Compound, System, Theory, Remark, "Ir 4f7/2 binding energy (referenced to the Fermi level, calibrated to one measured line) [eV]", XPS chemical shift of Ir 4f7/2 from the substrate component [eV]
0.25 ML O(fcc)/Ir(111)-(2×2), "surface Ir atom (bonded to 9 Ir, and to Cl of the adsorbate; 1.2 Å below the adsorbate-free surface's top heavy atom; one of 3 alike) beside reacted WOCl4 (split into Cl3OW (on Ir and O) and Cl (on Ir)), coverage 0.98 per nm²", RPBE ΔSCF on r²SCAN+rVV10 geometries, "its lab check passed, but had no case like this; other products may be lower", 60.57, -0.24